First-principles data

The band of the symmetric B-O stretch of OH bonded to B (mixed with the Si-O stretch of O bonded to B and Si; motion of the slab's own bonds; one mode per cell) at the reacting site before the step B-O-H* + Hf(NMe2)4 → B-O-Hf(NMe2)3* + HNMe2 (earlier: BCl3 binds at O-H and loses Cl as HCl, then H2O replaces the grafted group's Cl with OH, releasing HCl (twice)) on α-cristobalite SiO2(101) slab bearing 4.9 single silanols (≡Si-OH) per square nanometer of surface (cell area 1.6 nm²) was studied in r2SCAN+rVV10 (remark: such values missed their lab check in r2SCAN+rVV10; less sure, as it couples to atoms that were held), where its harmonic vibrational wavenumber ν̃ equals 752 cm⁻¹. The band of the antisymmetric N-H stretch of hydrogen-bonded NH2 bonded to Si (6 modes per cell) at the reacting site before the step N-H* + HfCl4 → N-HfCl3* + HCl on β-Si3N4(10-10) covered with NH2 (4.5 nm⁻²) and NH (4.5 nm⁻²) (cell area 1.3 nm²) was studied in r2SCAN+rVV10 (remark: such values missed their lab check in r2SCAN+rVV10), where its harmonic freq. (intensity-weighted avg.) equals 3532 cm⁻¹ and its harmonic frequency of the deuterated isotopologue (D replacing H) equals 2597 cm⁻¹. The band of the Ge-C stretch of CH3 bonded to Ge (one mode per cell) at the reacting site before the step CH3* + H* → CH4(g) (at two bonded surface atoms (Ge-CH3 and Ge-H)) on otherwise hydrogen-covered silicon (110) face (cell area 1.3 nm²) was studied in rev-vdW-DF2, where its harmonic vibrational wavenumber ν̃ equals 539 cm⁻¹. Ti on Hf's site next to interstitial N in monoclinic HfO2 (P21/c) (charge +2, C1 symmetry, local vibrational mode: the 2nd highest of 2, an asymmetric O-N-O stretch) was studied in r²SCAN (remark: its lab check passed, but had no case like this), where its ω_harm equals 932 cm⁻¹ and its harmonic frequency ω with nitrogen-15 substituted for the defect's nitrogen-14 atom equals 913 cm⁻¹. Within PBEsol at r2SCAN's lattice, a complex of a N-for-P substitution and a Te-for-P substitution in zinc-blende gallium phosphide (F-43m) (charge +1, Cs symmetry, local vibrational mode: the 3rd highest of 3) is found to have a harmonic frequency calculated in the 64-atom host supercell with one k-point of 468 cm⁻¹. Within r2SCAN+rVV10, a loss peak (mostly the O-H stretch of OH bonded to two Al; the lower in wavenumber of 2 such) in the infrared difference spectrum (after less before, reacting groups only, field normal to the surface, 20 cm-1 line width) of the step O-H* + Si(nPr)Cl3 → O-Si(nPr)Cl2* + HCl on hydroxylated α-Al2O3(0001), with 15.3 bridging OH per nm² (1.4 nm² cell) (remark: such values missed their lab check in r2SCAN+rVV10; the product may have lower forms) is found to have a harmonic vibrational wavenumber ν̃ of 3809 cm⁻¹.